DFT results

formula; space group; case; functional; result
S1 Se1 W1; P-6m2, hexagonal; under biaxial strain of -2.4% in the (0001) plane; GFN1-xTB (tight binding); "hole mass (harmonic mean over directions) 0.836 m_e; energy relative to the unstrained cell 14.97 meV/atom; mean in-plane stress, positive in tension -5.830 GPa"
Ge5Si9; Cm; -; PW91; hole mass (harmonic mean over directions) 0.162 m_e